Calculated properties

formula  case  theory  remark  result
4H-carborundum  substitutional lanthanum on the carbon site (La(C)), 4H phase, La displaced from the C h site on relaxation, +3 charge state, 1×10²⁰ defects per cm³, without scattering by free carriers, isotropic average  PBEsol (partly with r2SCAN force constants) + T-matrix and Boltzmann transport  the same calculation in r2SCAN missed its lab check on dopants that give free carriers; the defect's scattering is probably a little low; from a small supercell, whose images affect the defect strongly  κL at 200 K 126 W m⁻¹ K⁻¹; κL at 400 K 75.0 W m⁻¹ K⁻¹; κL at 600 K 57.9 W m⁻¹ K⁻¹
amorphous mixed oxide of indium, gallium and zinc in the atomic proportions 3:2:1  O atom (bonded to 2 In and 1 Zn; 3.57 Å from the defect) at an O vacancy holding one H (charge -1; as H on metal; the missing O was bonded to 1 In, 2 Ga and 1 Zn; nearest metals Ga at 1.8 Å, Ga at 2.2 Å, In at 2.5 Å, Ga at 3.0 Å and Zn at 3.2 Å)  r2SCAN meta-GGA  such values missed their lab check; a learned potential made the glass; it may ionize in a larger cell; metals trap two of the electrons, and in HSE06 such forms are almost never as stable as charge +1; includes a lasting rearrangement of the glass  ¹⁷O quadrupole coupling constant (C_Q) 4.81 MHz; quadrupolar asymmetry parameter ηQ 0.34
initially bare Ta(110), after adsorbing 6.5 Cl per nm²  reaction Cl(g) → Cl(surface), 0.92 nm² cell  RPBE//r2SCAN+rVV10  r2SCAN+rVV10 missed its lab check  average reaction energy from zero to this coverage -4.09 eV
Mo(110)/monoclinic HfO2(010)/Mo(110) heterostructure with 5.6 added O atoms per nm² and Ge replacing one Hf atom  interface 1, 2.8 Å from the electrode's outermost plane, site with 7 O neighbours, 9.4×10¹³ per cm²  HSE06 hybrid DFT  one site in one model; includes another atom's leaving its site; a hybrid's energy for a metal is a doubtful reference; not checked against measurements  formation energy with electrons exchanged at the electrode Fermi level and atoms exchanged with germanium and hcp hafnium 5.70 eV